Calculated properties

Compound & Symmetry & Functional & Remark & Highest optical phonon frequency at Γ [cm⁻¹] \\
\hline
Zr2Ru6C & Fm-3m & PET-MAD-S 1.6 (machine-learned potential) & without LO-TO splitting & 607 \\
rhombohedral Mg$_{4}$AuCu$_{2}$Ga & R$\bar{3}$m & MACE-MPA-0 (machine-learned potential) & without LO-TO splitting & 243 \\
monoclinic KSbBr$_{4}$ & C2/m & rev-vdW-DF2 & without LO-TO splitting & 168 \\
orthorhombic Cr$_{2}$CuN & Pmmn & PET-OMat-S (machine-learned potential) & without LO-TO splitting & 613 \\